Mo2O3(PO4)2 (Cm) by r2SCAN+U -> magnetization M 0.00 μB per atom
CdAlSbTe (R3m, rhombohedral) by r2SCAN+rVV10 -> r2SCAN phonon thermal conductivity in the a direction at room temperature from Boltzmann transport theory 9.03 W/m-K, phonon thermal conductivity along b at room temperature from r²SCAN Boltzmann transport calculations 9.03 W/m-K, lattice thermal conductivity along [001] at room temperature obtained by solving the BTE with r2SCAN force constants 6.47 W/m-K, thermal-conductivity-weighted median phonon mean free path at room temperature from r2SCAN BTE calculations 53.0 nm, r2SCAN-BTE orientationally averaged lattice thermal conductivity at room temperature in the isotopically pure limit 8.33 W/m-K, τ_4ph⁻¹/τ_tot⁻¹ for heat-carrying modes (r2SCAN-BTE, T = 300 K) 21.6 %
ordered Sn₀.₂₅Ge₀.₇₅O₂ (Immm, orthorhombic) by r2SCAN meta-GGA -> calculated energy band gap 2.10 eV
CuPt-ordered GaAlAs2 (R3m) by HSE06 hybrid DFT -> magnetization M 0.00 μB per atom
KCaBrCl₄ (Pna2₁, orthorhombic) by HSEsol -> calculated smallest direct gap 3.58 eV, density 2.23 g/cm³
Li₂TiO₂ (P6₃/mmc, hexagonal) by HSE06 with spin-orbit coupling where it matters, at 300 K -> hole density-of-states effective mass (HSE06) 1.33 m₀
Zn3SnGeTe5 (R3m) by r2SCAN with independent particles and HSE06's gap -> difference in optical absorption threshold between polarizations 0.07 eV, independent-particle electronic dielectric constant 13.76, photovoltaic efficiency limit for an absorber thickness of 30 nm 15.5 %, absorption coefficient at 589 nm 24.38 per μm
Sc₅ZrN₄ (C2/m, monoclinic) by linear response in r2SCAN -> electron-phonon coupling constant 0.24